Computed values

## (001) CuCl<sub>2</sub> surface, reaction Cu(hfac)* + Cl* → Cu vacancy + CuCl(hfac)(g) at a top Cu atom (originally bonded to 4 Cl), 1.67 nm^2 surface supercell
RPBE//r²SCAN+rVV10 results
remark: not checked against measurements; a lower magnetic state may exist; its electronic state is in doubt
ΔE<sub>des</sub> of the etch product: -0.26 eV

## α-AlF3(01-12) with one added AlF3 unit, reaction Al(TMEDA)* + 3 F* → AlF3(TMEDA)(g) (TMEDA = tetramethylethylenediamine) at the added Al atom (originally bonded to 5 F), 1.92 nm² cell
ωB97M-V//r²SCAN+rVV10 results
remark: not checked against measurements
ΔE<sub>des</sub> of the etch product: 3.90 eV